Calculated properties

Q: What does r2SCAN give for layered alpha-lithium aluminate?
A: The magnetic moment per atom is 0.00 μB per atom.

Q: What does r2SCAN+rVV10 give for Ga2LaP3 (Amm2)?
A: The magnetic moment per atom is 0.00 μB per atom.